When monoclinic U$_{2}$AsP in No. 15 is calculated with r2SCAN, the mean atomic volume is 24.5 Å³ per atom.
We ran r²SCAN+U on rhombohedral Rb$_{3}$Cr$_{4}$F$_{12}$ in No. 166 and found that its mass density is 4.07 g/cm^3.
When hexagonal TlCu$_{3}$S$_{2}$ in No. 194 is calculated with HSE06, the formation energy from the elements is -0.32 eV atom⁻¹. Experiment gives TlCu3S2 (C2/m) a formation enthalpy of -159.2 kJ/mol (298 K, EMF).
When Cu3CrF12 in R-3c is calculated with r²SCAN+U, the mean atomic volume is 11.2 Å³ per atom.
We ran PBE on SrPdSb in Pnma and found that its mean atomic volume is 25.3 Å³ per atom.
We ran r²SCAN+rVV10 on BiAl4Se5 in Pmm2 and found that its formation energy ΔE$_{cp}$ relative to the most competing phases is 16 meV atom⁻¹.
We ran HSEsol on hexagonal SrThTe$_{2}$ in No. 194 and found that its calculated band gap is 0.00 eV.
We ran r2SCAN on tetragonal double perovskite Ba$_{2}$YTaO$_{6}$ and found that its −ΔE$_{rxn}$ with Si(s) is 0.70 eV per Si atom and its relative mass increase Δm/m$_{0}$ for the first Si uptake step is 8.1 %.
When RbSrCl3 in R-3, No. 148 is calculated with HSE06, the calculated band gap is 6.64 eV.
We ran r²SCAN+rVV10 on tetragonal CuMg$_{2}$O$_{2}$Cl$_{2}$ in No. 139 and found that its mean atomic volume is 15.0 Å³ per atom.
We ran r²SCAN+U on triclinic PbMn$_{19}$O$_{20}$ in No. 1 and found that its largest atomic magnetic moment is 4.04 Bohr magnetons, its magnetization is 0.11 T and its ferromagnetic stabilization energy relative to the lowest competing magnetic order is -116 meV per magnetic atom.
When LiHg in Fd-3m is calculated with r2SCAN, the formation energy from the elements is -0.33 eV atom⁻¹. Measurements on LiHg (Pm-3m) find a formation enthalpy of -20.8 kcal/mol.
We ran r2SCAN on tetragonal Pd$_{5}$Cu$_{10}$Sn$_{3}$ in No. 107 and found that its mean atomic volume is 14.3 Å³ per atom.
We ran r2SCAN on Ni2ZnB in Amm2 and found that its formation energy from the elements is -0.19 eV atom⁻¹.
When triclinic CaNbSe$_{2}$ in No. 2 is calculated with r²SCAN+rVV10, the net magnetic moment μ is 0.00 Bohr magnetons per atom.
When monoclinic CeOF$_{2}$ in No. 14 is calculated with r2SCAN, the net magnetic moment μ is 0.00 Bohr magnetons per atom.
We ran r2SCAN on monoclinic KCuPdSe$_{5}$ in No. 11 and found that its mass density is 5.03 g/cm^3, its formation energy ΔE$_{cp}$ relative to the most competing phases is -20 meV atom⁻¹ and its E$_{coh}$ is 3.18 eV atom⁻¹.
When double perovskite Sr$_{2}$CuWO$_{6}$ is calculated with r2SCAN, the mass density is 6.94 g/cm^3, the formation energy ΔE$_{cp}$ relative to the most competing phases is 15 meV atom⁻¹ and the E$_{coh}$ is 5.76 eV atom⁻¹.
We ran r²SCAN+U on Tl2NiMnCl6 in P4/mmm and found that its largest atomic magnetic moment is 4.41 Bohr magnetons, its magnetization is 0.00 T and its ferromagnetic stabilization energy relative to the lowest competing magnetic order is -89 meV per magnetic atom.
When monoclinic Co$_{5}$O$_{8}$ in No. 5 is calculated with r²SCAN+U, the largest atomic magnetic moment is 2.46 Bohr magnetons, the magnetization is 0.00 T and the ferromagnetic stabilization energy relative to the lowest competing magnetic order is -7 meV per magnetic atom.
We ran r2SCAN on ScRhAs in Pnma and found that its net magnetic moment μ is 0.00 Bohr magnetons per atom.
When Rh2VGe in I4/mmm is calculated with r2SCAN, the largest atomic magnetic moment is 1.30 Bohr magnetons, the magnetization is 0.00 T, the Fermi-level spin polarization magnitude is 0.0 % and the ferromagnetic stabilization energy relative to the lowest competing magnetic order is -7 meV per magnetic atom.
We ran r2SCAN on tetragonal BaMg$_{2}$MnS$_{4}$ in No. 121 and found that its net magnetic moment μ is 0.00 Bohr magnetons per atom.
We ran r2SCAN on antiperovskite Ni$_{3}$InN and found that its mass density is 8.96 g/cm^3, its formation energy ΔE$_{cp}$ relative to the most competing phases is -37 meV atom⁻¹, its E$_{coh}$ is 4.37 eV atom⁻¹ and its density of states at the Fermi level is 0.30 per eV per atom.